Sr8BiSb3O2 (Amm2) by DFT-r2SCAN (remark: doubtful: a reported test of magnetic order or of stability may not show what is said of it) => calculated band gap 1.34 eV
TiTaC (P3m1) by DFT-PBEsol => density of states within about 0.2 eV of the Fermi level 0.967 states/eV per atom, mean Fermi velocity 2.716 10⁵ m/s
LaYCu2 (P4/mmm) by mBEEF => density of states within about 0.4 eV of the Fermi level 0.717 states/eV per atom
Li2CaI4 (C2/m), (110) surface, 13.0 Å film by HISS+SOC => electron affinity 2.18 eV
Au5Ag4(100) surface (I4/mmm), d_slab = 4.3 Å by r²SCAN+D4 (remark: doubtful) => density of states within about 0.2 eV of the Fermi level 0.218 states/eV per atom
PdSn(11-20) surface (P63/mmc), d_slab = 6.1 Å by DFT-HSE06 => calculated band gap 0.00 eV [observed: bulk PdSn (B31, Pnma): band gap 0 eV (a metal, no gap)]
ZrS2I2, selenium substituting for iodine in a sheet, 1 out of 12 by HSE12 => electron affinity 5.17 eV
4H-Ag (P63/mmc), (11-20) surface, 5.7 Å film by DFT-r2SCAN (remark: doubtful) => density of states within about 0.2 eV of the Fermi level 0.435 states/eV per atom